Q: What does HSE06 on r2SCAN geometries give for an O atom (bonded to 1 In, 1 Ga and 1 Zn at 1.80 to 2.21 Å) in amorphous InGaZnO4 (defect-free, quenched sample 3) (remark: such values missed their lab check; a learned potential made the glass)?
A: The ¹⁷O quadrupole coupling constant (C_Q) is -5.76 MHz.

Task: estimate the HSE06 on r2SCAN geometries result for an O atom (bonded to 1 In and 3 Zn; 2.93 Å from the defect) at an O vacancy (charge 0; the missing O was bonded to 1 In, 2 Ga and 1 Zn; nearest metals Ga at 1.6 Å, In at 1.7 Å, Ga at 2.1 Å, Zn at 2.5 Å and Zn at 3.6 Å) in amorphous In-Ga-Zn-O (In:Ga:Zn = 1:2:1) (remark: such values missed their lab check; a learned potential made the glass).
Answer: ¹⁷O quadrupole coupling constant (C_Q) 1.89 MHz

Q: What does HSE06 on r2SCAN geometries give for an O atom (bonded to 3 In and 1 Zn; 3.25 Å from the defect) at an O vacancy holding one H (charge -1; as H on metal; the missing O was bonded to 4 In; nearest metals In at 1.9 Å, In at 2.4 Å, In at 2.7 Å, In at 2.9 Å and In at 3.5 Å) in amorphous In-Ga-Zn-O (In:Ga:Zn = 2:1:1) (remark: such values missed their lab check; a learned potential made the glass; it may ionize in a larger cell; metals trap two of the electrons, and in HSE06 such forms are almost never as stable as charge +1)?
A: The ¹⁷O quadrupole coupling constant (C_Q) is 0.98 MHz.

Q: What does r2SCAN meta-GGA give for an O atom (bonded to 1 In and 3 Zn; 2.81 Å from the defect) at an O vacancy holding one H (charge -1; as H on metal; the missing O was bonded to 1 In and 3 Zn; nearest metals In at 1.4 Å, Zn at 1.8 Å, Zn at 2.1 Å, Zn at 2.7 Å and Zn at 3.3 Å) in non-crystalline In-Zn oxide of metal composition In:Zn = 1:3 (remark: such values missed their lab check; a learned potential made the glass; it may ionize in a larger cell; metals trap two of the electrons, and in HSE06 such forms are almost never as stable as charge +1)?
A: The ¹⁷O quadrupole coupling constant (C_Q) is 3.17 MHz and the η (EFG) is 0.35.

Q: What does HSE06 on r2SCAN geometries give for an O atom (bonded to 1 In and 3 Ga; 3.16 Å from the defect) at an O vacancy (charge 0; the missing O was bonded to 1 In and 2 Ga; nearest metals Ga at 1.6 Å, Ga at 1.7 Å, In at 2.2 Å, In at 3.3 Å and Ga at 3.5 Å) in non-crystalline In-Ga oxide of metal composition In:Ga = 1:2 (remark: such values missed their lab check; a learned potential made the glass)?
A: The ¹⁷O quadrupole coupling constant (C_Q) is 2.13 MHz.

Task: estimate the r2SCAN meta-GGA result for an O atom (bonded to 2 In and 1 Ga; 3.94 Å from the defect) at an O vacancy (charge +2; the missing O was bonded to 1 In and 2 Ga; nearest metals Ga at 2.2 Å, In at 2.6 Å, Ga at 3.0 Å, Zn at 3.4 Å and In at 3.5 Å) in amorphous In-Ga-Zn-O (In:Ga:Zn = 1:3:2) (remark: such values missed their lab check; a learned potential made the glass; includes a lasting rearrangement of the glass).
Answer: ¹⁷O quadrupole coupling constant (C_Q) 5.61 MHz and η (EFG) 0.36

Q: What does LAK on r2SCAN geometries give for an O atom (bonded to 3 Ga at 1.83 to 1.90 Å) in amorphous Ga-Zn oxide (Ga:Zn = 2:1) (defect-free, quenched sample 1) (remark: such values missed their lab check; a learned potential made the glass)?
A: The ¹⁷O quadrupole coupling constant (C_Q) is 5.67 MHz.

Task: estimate the LAK on r2SCAN geometries result for an O atom (bonded to 3 In and 1 Ga; 3.76 Å from the defect) at an O vacancy holding two H (charge 0; as two H on metals; the missing O was bonded to 3 In and 1 Zn; nearest metals In at 2.1 Å, In at 2.2 Å, Zn at 2.3 Å, In at 3.1 Å and In at 3.2 Å) in amorphous In-Ga-Zn-O (In:Ga:Zn = 10:1:1) (remark: such values missed their lab check; a learned potential made the glass).
Answer: ¹⁷O quadrupole coupling constant (C_Q) -3.04 MHz

Task: estimate the LAK on r2SCAN geometries result for an O atom (bonded to 3 In; 3.09 Å from the defect) at interstitial H (charge +1; as a hydroxyl; nearest metals In at 2.5 Å, In at 2.5 Å, In at 3.0 Å, In at 3.0 Å and In at 3.0 Å) in amorphous In-Ga-Zn-O (In:Ga:Zn = 5:1:3) (remark: such values missed their lab check; a learned potential made the glass).
Answer: ¹⁷O quadrupole coupling constant (C_Q) 5.83 MHz

Task: estimate the r2SCAN meta-GGA result for an O atom (bonded to 2 In and 1 Zn; to 2 In and 2 Zn without the defect; 2.21 Å from the defect) at an O vacancy (charge +2; the missing O was bonded to 1 In and 3 Zn; nearest metals In at 2.1 Å, Zn at 2.3 Å, Zn at 2.5 Å, Zn at 2.8 Å and Ga at 3.4 Å) in amorphous In-Ga-Zn-O (In:Ga:Zn = 1:1:2) (remark: such values missed their lab check; a learned potential made the glass; the sign means little, as η is near 1).
Answer: ¹⁷O quadrupole coupling constant (C_Q) -3.56 MHz and η (EFG) 0.97

Q: What does HSE06 on r2SCAN geometries give for an O atom (bonded to 2 In and 2 Ga; to 1 In and 2 Ga without the defect; 2.88 Å from the defect) at interstitial H (charge -1; as a hydroxyl; nearest metals In at 2.6 Å, Ga at 2.6 Å, In at 2.8 Å, In at 2.8 Å and In at 3.1 Å) in non-crystalline In-Ga oxide of metal composition In:Ga = 3:1 (remark: such values missed their lab check; a learned potential made the glass; it may ionize in a larger cell; metals trap two of the electrons, and in HSE06 such forms are almost never as stable as charge +1; includes a lasting rearrangement of the glass)?
A: The ¹⁷O quadrupole coupling constant (C_Q) is -1.95 MHz.

Q: What does r2SCAN meta-GGA give for an O atom (bonded to 1 Ga and 3 Zn at 1.88 to 2.02 Å) in non-crystalline Ga-Zn oxide of metal composition Ga:Zn = 1:5 (defect-free, quenched sample 1) (remark: such values missed their lab check; a learned potential made the glass)?
A: The ¹⁷O quadrupole coupling constant (C_Q) is 2.95 MHz and the η (EFG) is 0.04.

Q: What does HSE06 on r2SCAN geometries give for an O atom (bonded to 4 Zn; 3.86 Å from the defect) at interstitial H (charge -1; as a hydroxyl; nearest metals Zn at 2.4 Å, Zn at 2.4 Å, In at 2.6 Å, Zn at 2.7 Å and Zn at 2.7 Å) in amorphous In-Ga-Zn-O (In:Ga:Zn = 1:3:6) (remark: such values missed their lab check; a learned potential made the glass; metals trap two of the electrons, and in HSE06 such forms are almost never as stable as charge +1)?
A: The ¹⁷O quadrupole coupling constant (C_Q) is 2.98 MHz.

Task: estimate the HSE06 on r2SCAN geometries result for an O atom (bonded to 4 In; 3.14 Å from the defect) at interstitial H (charge -1; as H on metal; nearest metals In at 1.8 Å, In at 2.1 Å, In at 2.7 Å, Zn at 3.1 Å and Zn at 3.4 Å) in amorphous In-Zn oxide (In:Zn = 2:1) (remark: such values missed their lab check; a learned potential made the glass; usually not the lowest form at this charge).
Answer: ¹⁷O quadrupole coupling constant (C_Q) -1.88 MHz

Q: What does r2SCAN meta-GGA give for an O atom (bonded to 1 In and 2 Ga; 2.57 Å from the defect) at interstitial H (charge -1; as a hydroxyl; nearest metals Ga at 2.5 Å, Ga at 2.7 Å, In at 2.8 Å, In at 3.0 Å and Ga at 3.2 Å) in amorphous In-Ga-Zn-O (In:Ga:Zn = 2:3:1) (remark: such values missed their lab check; a learned potential made the glass; it may ionize in a larger cell; metals trap two of the electrons, and in HSE06 such forms are almost never as stable as charge +1; the sign means little, as η is near 1)?
A: The ¹⁷O quadrupole coupling constant (C_Q) is 5.18 MHz and the η (EFG) is 0.94.

Task: estimate the r2SCAN meta-GGA result for an O atom (bonded to 2 In and 1 Ga; to 3 In and 1 Ga without the defect; 3.41 Å from the defect) at interstitial H (charge -1; as a hydroxyl; nearest metals Zn at 2.4 Å, In at 2.6 Å, In at 2.6 Å, In at 3.0 Å and In at 3.0 Å) in amorphous In-Ga-Zn oxide (In:Ga:Zn = 4:2:3) (remark: such values missed their lab check; a learned potential made the glass; it may ionize in a larger cell; metals trap two of the electrons, and in HSE06 such forms are almost never as stable as charge +1; includes a lasting rearrangement of the glass).
Answer: ¹⁷O quadrupole coupling constant (C_Q) 2.69 MHz and η (EFG) 0.74

Task: estimate the HSE06 on r2SCAN geometries result for an O atom (bonded to 1 Ga and 3 Zn; 3.27 Å from the defect) at an O vacancy holding one H (charge +1; as H on metal; the missing O was bonded to 4 Zn; nearest metals Zn at 1.8 Å, Zn at 2.0 Å, Zn at 2.5 Å, Zn at 3.0 Å and Ga at 3.0 Å) in non-crystalline Ga-Zn oxide of metal composition Ga:Zn = 1:2 (remark: such values missed their lab check; a learned potential made the glass).
Answer: ¹⁷O quadrupole coupling constant (C_Q) 3.04 MHz

Task: estimate the r2SCAN meta-GGA result for an O atom (bonded to 3 In and 1 Zn at 1.91 to 2.24 Å) in amorphous In-Ga-Zn oxide (In:Ga:Zn = 3:1:2) (defect-free, quenched sample 4) (remark: such values missed their lab check; a learned potential made the glass).
Answer: ¹⁷O quadrupole coupling constant (C_Q) 2.44 MHz and η (EFG) 0.33

Task: estimate the r2SCAN with semicore states result for an O atom (bonded to 2 Ga and 1 Zn at 1.87 to 2.05 Å) in amorphous In-Ga-Zn-O (In:Ga:Zn = 2:1:2) (defect-free, quenched sample 2) (remark: such values missed their lab check; a learned potential made the glass).
Answer: ¹⁷O quadrupole coupling constant (C_Q) 4.40 MHz

Task: estimate the LAK on r2SCAN geometries result for an O atom (bonded to 2 In and 1 Ga; 2.78 Å from the defect) at an O vacancy holding two H (charge +2; as one H on metal and a hydroxyl; the missing O was bonded to 2 In, 1 Ga and 1 Zn; nearest metals Ga at 1.9 Å, Zn at 2.4 Å, In at 2.7 Å, In at 3.0 Å and In at 3.7 Å) in amorphous In-Ga-Zn-O (In:Ga:Zn = 3:2:1) (remark: such values missed their lab check; a learned potential made the glass).
Answer: ¹⁷O quadrupole coupling constant (C_Q) 4.74 MHz

Q: What does HSE06 on r2SCAN geometries give for an O atom (bonded to 4 Zn; 3.19 Å from the defect) at an O vacancy (charge 0; the missing O was bonded to 1 In, 1 Ga and 1 Zn; nearest metals Ga at 1.5 Å, Zn at 1.7 Å, In at 2.4 Å, Zn at 3.2 Å and In at 3.7 Å) in amorphous In-Ga-Zn-O (In:Ga:Zn = 5:1:6) (remark: such values missed their lab check; a learned potential made the glass; the sign means little, as η is near 1)?
A: The ¹⁷O quadrupole coupling constant (C_Q) is 2.64 MHz.

Q: What does LAK on r2SCAN geometries give for an O atom (bonded to 2 Ga and 1 Zn at 1.80 to 1.95 Å) in amorphous In-Ga-Zn oxide (In:Ga:Zn = 3:1:1) (defect-free, quenched sample 2) (remark: such values missed their lab check; a learned potential made the glass)?
A: The ¹⁷O quadrupole coupling constant (C_Q) is 4.54 MHz.

Task: estimate the r2SCAN meta-GGA result for an O atom (bonded to 3 Ga; 3.35 Å from the defect) at interstitial H (charge -1; as a hydroxyl; nearest metals Ga at 2.2 Å, Ga at 2.7 Å, Ga at 3.0 Å, Ga at 3.2 Å and Ga at 3.3 Å) in amorphous Ga2O3 (remark: such values missed their lab check; a learned potential made the glass; metals trap two of the electrons, and in HSE06 such forms are almost never as stable as charge +1; includes a lasting rearrangement of the glass).
Answer: ¹⁷O quadrupole coupling constant (C_Q) 4.65 MHz and η (EFG) 0.38

Task: estimate the r2SCAN meta-GGA result for an O atom (bonded to 4 In; 3.49 Å from the defect) at interstitial H (charge -1; as a hydroxyl; nearest metals In at 2.6 Å, In at 2.7 Å, In at 2.8 Å, In at 2.9 Å and In at 2.9 Å) in non-crystalline In-Zn oxide of metal composition In:Zn = 5:1 (remark: such values missed their lab check; a learned potential made the glass; it may ionize in a larger cell; metals trap two of the electrons, and in HSE06 such forms are almost never as stable as charge +1; includes a lasting rearrangement of the glass).
Answer: ¹⁷O quadrupole coupling constant (C_Q) 1.00 MHz and η (EFG) 0.08